compound  case  functional  remark  A_iso(⁶⁹Ga) [MHz]  anisotropic part (A∥ − a_iso)/2 of the ⁶⁹Ga hyperfine interaction [MHz]
gallium nitride (GaN)  Fe atom occupying a Ga lattice site next to a vacant Ga site, charge -3, spin 5/2, about C1 symmetry, nucleus: Ga with 4 N at 1.92 to 1.96 Å, 3.2 Å from the atom with the most spin, the lower in isotropic coupling's size of 2 such  DD-PBE0 on HSE06 geometries  the isotropic part lacks core polarization  6.84  0.91